Calculated properties

According to HSE, Na on a lattice site in cubic diamond (C) (charge 0, spin 3/2, about Td symmetry, nucleus: C with 4 C at 1.52 to 1.55 Å, 2.28 Å from the atom with the most spin, mean of 12 alike) has a carbon-13 contact hyperfine coupling of 12.0 MHz, a ¹³C anisotropic hyperfine parameter b (A∥ = a + 2b) of 1.60 MHz, a local spin population from Voronoi analysis of 0.037 electrons, a N_s↑ − N_s↓ in the atom's PAW sphere of 0.005 electrons and an atomic p spin population ρ_p (PAW sphere) of 0.022 electrons.
According to DD-PBE0 on HSE06 geometries, Cl on C's site next to Sc on Si's site in 4H-SiC (P63mc) (4H polytype, charge -1, spin 1/2, on the hexagonal site of C and the quasi-cubic site of Si, about C1 symmetry, nucleus: C with 4 Si at 1.86 to 1.90 Å, 4.37 Å from the atom with the most spin) has a carbon-13 contact hyperfine coupling of 30.1 MHz, a ¹³C anisotropic hyperfine parameter b (A∥ = a + 2b) of 0.90 MHz and a local spin population from Voronoi analysis of 0.013 electrons.